Calculated properties

| compound | space group | case | method | remark | surface formation energy [J/m²] |
|---|---|---|---|---|---|
| tetragonal Pb₃SnSe₄ (100) | I4/mmm, No. 139 | 15.2 Å slab | DFT-LDA | doubtful: it includes the strain energy of another functional's geometry | 0.3 |
| half-Heusler ZrIrAs (110) | F4̄3m, No. 216 | 8.6 Å slab | SevenNet-l3i5 (machine-learned potential) | - | 1.3 |
| VMo3Ga2C2 | P3m1 | (11-20) surface, 7.5 Å film | DFT-LDA | doubtful: it includes the strain energy of another functional's geometry | 2.8 |
| ScNi2Ga | Fm-3m | (110) surface, 10.5 Å film | WC | doubtful: it includes the strain energy of another functional's geometry | 1.5 |
| cubic Co₂ZnSi (110) | Fm3̄m, No. 225 | 5.9 Å slab | vdW-DF3-opt2 | doubtful: it includes the strain energy of another functional's geometry | 1.9 |
| CaPtSi | Pnma | (010) surface, 4.3 Å film | HSE12 | doubtful: it includes the strain energy of another functional's geometry | 0.9 |
| tetragonal Rh₃Al (100) | I4/mmm, No. 139 | 5.7 Å slab | DFT-LDA | doubtful: it includes the strain energy of another functional's geometry | 2.8 |
| V3WAl2C2 | P3m1 | (11-20) surface, 4.4 Å film | r²SCAN+SOC | doubtful: it includes the strain energy of another functional's geometry | 2.8 |